DFT results

r²SCAN predicts that MnPd6Te (P4/mmm, no. 123) has a net spin moment of 0.0 μ_B/atom.
r²SCAN predicts that Na3MnCr3S8 (R-3m, no. 166) has a net spin moment of 0.8 μ_B/atom.
r²SCAN+rVV10 predicts that RbCuAuCl6 (P1, no. 1) has a net spin moment of 0.1 μ_B/atom.
r²SCAN gives EuPuF6 (Fm-3m, no. 225) a net spin moment of 1.4 μ_B/atom.
r²SCAN gives RbNp2F7 (Cmmm) a net spin moment of 0.0 μ_B/atom.
r²SCAN+U gives Cs2RbTiF6 (P-1, no. 2) a net spin moment of 0.1 μ_B/atom.
r²SCAN predicts that Na3Pb2TcO6 (C2/m, no. 12) has a net spin moment of 0.2 μ_B/atom.
r²SCAN gives Ce4CNH2 (P2/m, no. 10) a net spin moment of 0.0 μ_B/atom.
r²SCAN gives Ca2CoGa3 (P6_3/mmc, no. 194) a net spin moment of 0.0 μ_B/atom.
r²SCAN predicts that K3SrNp2O9 (P-3m1, no. 164) has a net spin moment of 0.0 μ_B/atom.
r²SCAN predicts that La3Co2Ge7 (Cmmm, no. 65) has a net spin moment of 0.1 μ_B/atom.
r²SCAN gives CrMnPt6 (P-6m2, no. 187) a net spin moment of 0.0 μ_B/atom.
r²SCAN+U gives Rb2PdPu3O12 (R-3) a net spin moment of 0.3 μ_B/atom.
r²SCAN+U gives AgNiPtO4 (Imma, no. 74) a net spin moment of 0.1 μ_B/atom.
r²SCAN predicts that Li3TcH7 (P1, no. 1) has a net spin moment of 0.0 μ_B/atom.
r²SCAN predicts that Ca2La3Ge3 (P6_3/mcm, no. 193) has a net spin moment of 0.0 μ_B/atom.